{"compound": "alpha-quartz SiO2", "space_group": "P3221", "system": "Ir on Si's site, charge 0, spin 3/2, about C1 symmetry", "method": "PBEsol on HSE06 geometries", "net spin on all the Ir atoms [electrons]": 1.73, "net spin on all the O atoms [electrons]": 1.21, "net spin on all the Si atoms [electrons]": 0.06}